DFT results

## Ba₂SrAg₂ (P4/mbm, no. 127), neutral point defect Sr_Ba, 30-atom simulation cell, with respect to the elemental phases
BEEF-vdW results
remark: doubtful: it includes the strain energy of another functional's geometry
E_form: -0.01 eV

## Sr4Bi2O (P21/m), neutral Bi interstitial, 28-atom cell, from the pure elements
r²SCAN+D3(BJ)-ATM results
remark: doubtful: it includes the strain energy of another functional's geometry
E_form: 0.57 eV